Compound & Method & Remark & log10(k_des/s⁻¹) at 200 °C & log10(k_des/s⁻¹) at 300 °C & log10(k_des/s⁻¹) at 400 °C \\
\hline
ZnF₂ on the (111) surface of iridium & detailed balance with unit sticking on rev-vdW-DF2 & this method missed its lab check on binding energies & 1.0 & 3.3 & 5.0 \\
NHNH adsorbed on Ru(10-11) & detailed balance with unit sticking on rev-vdW-DF2 & this method missed its lab check on binding energies & -17.7 & -11.6 & -7.3 \\